First-principles data

The initial uptake of tetrakis(dimethylamido)zirconium with no inhibitor on bare Mo(110) as against amorphous SiO2 with 4.1 × 10¹⁴ OH/cm² (precursor partial pressure 10 Pa) was studied in transition-state theory on rev-vdW-DF2//r²SCAN+rVV10 (no better than guessing on published processes) (remark: this method missed its lab check on sticking probabilities; first steps on ideal surfaces, not a film's selectivity; one patch of a glass that a learned potential made; the slab has a lower form; this approach missed its lab check on selectivity; uptake on Mo(110) may be too high; uptake on SiO2 may be too high), where its log10 of the Mo(110)/SiO2 uptake rate ratio at 150 °C equals 0.0, its log10 of the Mo(110)/SiO2 uptake rate ratio at 250 °C equals 0.0 and its log10 of the Mo(110)/SiO2 uptake rate ratio at 350 °C equals 0.0.